Calculated properties

Rb2LiMnH6 [P-3m1] by DFT (r2SCAN) -> hydrogen electric field gradient (V_zz) 0.72 ×10²¹ V/m², H-site field-gradient asymmetry parameter 0.05, H quadrupolar coupling constant C_Q (absolute value) 0.050 MHz, position of the highest-frequency peak in the hydrogen NQR spectrum 0.038 MHz
rhombohedral BiSiSe3 [R-3] by r²SCAN+rVV10 -> average Bader volume of Bi 24.0 Å3, average Bader volume of Si 10.8 Å3, average Bader volume of Se 34.0 Å3
monoclinic Ga3Pt2Ca2Ge [Cm] by DFT (r2SCAN) -> formation energy -0.8 eV atom⁻¹
orthorhombic Mg6Y5Ca [Immm] by DFT (r2SCAN) -> formation energy -0.1 eV atom⁻¹
Ti6TaZn5 [Immm] by DFT (r2SCAN) -> relative change in magnetic moment per unit volumetric strain, (dM/M)/(dV/V) 3.36, incompressibility K 123 GPa
tetragonal In3Zn4MgCa2 [P-4m2] by DFT (r2SCAN) -> position of the reflectivity dip 690 nm, reflectivity at the bottom of the spectral dip 50 %
rhombohedral SrTa2O11P2 [R-3m] by DFT (r2SCAN) -> m*_DOS (electrons) 1.0 m0, effective density of states in the conduction band at room temperature 2.7e+19 cm^-3, spacing of the two lowest CBs 0.19 eV, effective mass of holes 2.5 m0, m*_DOS,h 8.1 m0, hole effective density of states (Nv) at room temperature 5.8e+20 cm^-3
orthorhombic BiNi [Cmcm] by DFT (r2SCAN) -> nickel electric field gradient (V_zz) -1.87 ×10²¹ V/m², Ni-site field-gradient asymmetry parameter 0.47, Ni quadrupolar coupling constant C_Q (absolute value) 7.32 MHz, position of the highest-frequency peak in the nickel NQR spectrum 3.79 MHz, bismuth electric field gradient (V_zz) 12.2 ×10²¹ V/m², Bi-site field-gradient asymmetry parameter 0.23
tetragonal GaMn2Hf3 [P4/mmm] by DFT (r2SCAN) -> single-crystal elastic constant C11 273 GPa, single-crystal elastic constant C12 87.1 GPa, single-crystal elastic constant C13 101 GPa, single-crystal elastic constant C33 237 GPa, single-crystal elastic constant C44 66.6 GPa, single-crystal elastic constant C66 72.8 GPa
Pt5Ag [P4/mmm] by DFT (r2SCAN) -> mean imaginary part of the interband dielectric function from 800 to 2500 nm 66
trigonal NiY6Si2S14 [P3] by DFT (r2SCAN) -> magnetic moment 0.1 μB per atom
orthorhombic CuP2 [Pna21] by DFT (r2SCAN) -> N(E_F) 0.34 per eV per atom
monoclinic Ga2AuLa2 [C2/m] by DFT (r2SCAN) -> CIE 1976 lightness 77, redness (a*) 0.00, color parameter b* 2, C*_ab 2
tetragonal RuLiAs [P4/nmm] by DFT (r2SCAN) -> Ru 4d orbital occupancy per atom 7.5, DOS-weighted average of E − E_F over occupied Ru 4d states -2.41 eV, As 4s orbital occupancy per atom 1.6, DOS-weighted average of E − E_F over occupied As 4s states -11.68 eV, As 4p orbital occupancy per atom 3.7, DOS-weighted average of E − E_F over occupied As 4p states -3.91 eV
monoclinic Ga7Zn3Co2 [C2/c] by DFT (r2SCAN) -> formation energy -0.1 eV atom⁻¹
monoclinic Ba2SiSe5 [Cm] by r²SCAN+rVV10 -> E_hull 88 meV atom⁻¹, E_coh per atom 4.26 eV atom⁻¹, calculated density 4.78 g/cc
CsKBr2F2 [I4mm] by r²SCAN+rVV10 shifted to the HSE06 gap -> refractive index extrapolated to infinite wavelength 1.75, high-frequency dielectric constant 3.05, refractive index n (λ = 589 nm) 1.80, long-wavelength Δn 0.543, birefringence value (Δn) at λ = 589 nm 0.639, direct absorption onset at α = 1 μm⁻¹ 4.44 eV
CrFeRh [I4mm] by DFT (r2SCAN) -> magnetic moment 0.0 μB per atom
tetragonal GaMnFe2 [I4/mmm] by DFT (r2SCAN) -> absorptive part of the interband relative permittivity at 3 eV 16, absorptive part of the interband relative permittivity at 5 eV 7.2
tetragonal ordered BaGa3.5Al0.5 [P-4m2] by DFT (r2SCAN) -> V/N 22 Å³ per atom
monoclinic AuKP2 [C2/c] by DFT (r2SCAN) -> E_hull 12 meV atom⁻¹, E_coh per atom 3.21 eV atom⁻¹, calculated density 5.11 g/cc, E_form (SOC) -0.445 eV atom⁻¹
rhombohedral Ir7Ce2 [R-3m] by DFT (r2SCAN) -> calculated band gap with SOC 0.00 eV
tetragonal Ag2ScCa2 [P4/mbm] by DFT (r2SCAN) -> CIE 1976 lightness 85, redness (a*) -1, color parameter b* -2, C*_ab 2
tetragonal Ru4V3Sc [P4/mmm] by DFT (r2SCAN) -> calculated E_g 0.0 eV
RbErO2 [R-3m] by DFT (r2SCAN) -> m*_DOS (electrons) 1.3 m0, effective density of states in the conduction band at room temperature 3.7e+19 cm^-3, spacing of the two lowest CBs 2.61 eV, effective mass of holes 2.1 m0, m*_DOS,h 6.6 m0, hole effective density of states (Nv) at room temperature 4.3e+20 cm^-3
cubic MoNaK2F6 [Fm-3m] by GW (G0W0@r²SCAN) -> calculated E_g 6.2 eV
hexagonal Zn4Ir3 [P63/m] by DFT (r2SCAN) -> average Bader volume of Ir 17.3 Å3, average Bader volume of Zn 11.3 Å3
NbMn4Rh [F-43m] by DFT (r2SCAN) -> average Nb Bader charge 0.99 e, average Mn Bader charge 0.00 e, average Rh Bader charge -0.97 e
monoclinic Sc2Y3S7 [Cm] by DFT (r2SCAN) -> Y 4d orbital occupancy per atom 1.8, Sc 3d orbital occupancy per atom 1.7, S 3p orbital occupancy per atom 4.8, DOS-weighted average of E − E_F over occupied S 3p states -4.38 eV
Ti6AlSb2 [P-62m] by DFT (r2SCAN) -> density of states at the Fermi energy including spin-orbit interaction 0.35 per eV per atom
TiNb3Ga2C2 [P3m1] by DFT (r2SCAN) -> Ga 4p orbital occupancy per atom 2.2, DOS-weighted average of E − E_F over occupied Ga 4p states -2.95 eV, C 2p orbital occupancy per atom 3.2, DOS-weighted average of E − E_F over occupied C 2p states -4.48 eV
tetragonal IrCo5Fe2 [I4/mmm] by r²SCAN + SOC -> MCA constant 2.71 MJ/m³, MCA energy 0.23 meV per magnetic atom, magnetic anisotropy field H_K 3.4 T, magnetic hardness parameter √(K/(μ₀M_s²)) 0.91, upper bound on (BH)_max 818 kJ/m³, spin part of the magnetisation 2.03 T